Calculated properties

[DFT (PBEsol)] tantalum disilicide (TaSi2), (0001)-cut slab, ca. 11 Å thick: density of states within about 0.2 eV of the Fermi energy = 0.733 states/eV per atom
[PET-OMat-S (machine-learned potential)] InGaNAs (Pmc21): bulk modulus K = 78 GPa
[DFT-LDA] Ga2NP (P3m1), neutral P vacancy (site 1 of 2), 32-atom cell, from the pure elements (remark: doubtful: it includes the strain energy of another functional's geometry): formation energy E_f = 1.60 eV
[MACE-MPA-0 (machine-learned potential)] ordered CaHf0.25Zr0.75S3 (Pm): Hill-averaged shear modulus GH = 25.08 GPa, isotropic Young's modulus in the Voigt–Reuss–Hill (VRH) scheme = 64.76 GPa, maximum zone-centre phonon frequency ω_max of the modelled cell = 349.5 1/cm, formation energy referenced to the Pnma phases of CaZrS3 and CaHfS3 = 0.216 meV atom⁻¹, νH = 0.291, speed of sound (longitudinal, polycrystalline) = 4.761 km s⁻¹
[revPBE] In2GaAlSb4 (R3m), (11-20) surface, 6.8 Å film: computed band gap = 0.29 eV
[r2SCAN+D3(BJ)-ATM] ThGaSi(100) (I-4m2), d_slab = 4.2 Å: surface energy γ = 1.41 J m⁻²
[r2SCAN meta-GGA] L12-ordered Au3Cu(111), d_slab = 11.5 Å: surface energy γ = 0.99 J m⁻²
[PBEsol+D3] fluorite-type Al2Cu(110) (Fm-3m), d_slab = 10.1 Å (remark: doubtful: it includes the strain energy of another functional's geometry): surface energy γ = 1.72 J m⁻²
[DFT (PBE)] KAgIn2Se2(11-20) (P-3m1), d_slab = 6.1 Å (remark: doubtful): density of states within about 0.2 eV of the Fermi energy = 0.288 states/eV per atom
[MACE-MPA-0+D3(BJ) (machine-learned potential)] WSTe (P-6m2), I substituting for Te, 1 in 8: energy of substitution = 0.29 eV
[PET-OMat-S (machine-learned potential)] La2AlRu3 (R-3m): maximum zone-centre phonon frequency ω_max of the modelled cell = 318.7 1/cm, formation energy referenced to the Fd-3m phases of LaRu2 and LaAl2 = -98.14 meV atom⁻¹
[PBE+D3(BJ)] rock-salt indium monotelluride, neutral Te monovacancy, 32-atom supercell: density of states within about 0.4 eV of the Fermi energy = 0.391 states/eV per atom
[DFT (PBEsol)] Mg2ZnO3(10-10) (P-3m1), d_slab = 5.2 Å: E_vac − E_CBM = 4.26 eV
[r2SCAN+D3(BJ)-ATM] double perovskite Sr2ZnMoO6 (I4/m), Ta-on-Mo substitution, 1-in-4 replacement: max. atomic spin moment ms = 0.091 μ_B
[HSE06 hybrid DFT] Pb3S2Se (P-3m1): computed minimum vertical band gap = 0.730 eV
[PET-OMAD-S+D3(BJ) (machine-learned potential)] ordered AlP0.8As0.2 (R3m): formation energy from the elements = -0.48 eV atom⁻¹
[PBE+D3] beta-silicon nitride, neutral N monovacancy (site 2 of 2), 28-atom supercell: computed widest gap in the density of states around EF = 1.041 eV, computed E_LUMO − E_HOMO = 0.000 eV [measured: undoped Si3N4 (amorphous): band gap = 5.0 eV (stoichiometric)]
[PET-MAD-S 1.6 (machine-learned potential)] ZnSiAsSb (R3m), (11-20) surface, 6.1 Å film: surface energy γ = 0.66 J m⁻²
[MACE-MPA-0 (machine-learned potential)] ordered Mg0.2Cd0.2Zn0.6O (Cm): formation energy from the elements = -1.71 eV atom⁻¹
[DFT (PBEsol)] Co2Pd (Immm), (001) surface, 15.8 Å film: net magnetic moment μ = 1.31 μB/atom
[DFT (PBEsol)] In3PSb2(010) (Imm2), d_slab = 20.1 Å: avg. NN distance rNN = 2.637 Å, z_max − z_min of the slab's atomic positions = 18.35 Å, min. internuclear distance = 2.523 Å
[rigid-ion Morse (force field)] Sr2ZrTiO6 (I4/m): volume per atom = 13.1 Å3/atom
[PET-MAD-S 1.6 (machine-learned potential)] In2GaPAs2(010) (Cm), d_slab = 6.2 Å: surface energy γ = 0.69 J m⁻²
[HSEsol] CdCl2-type cadmium bromide (R-3m), two-dimensional crystal, 2-layer slab: ionisation energy = 8.09 eV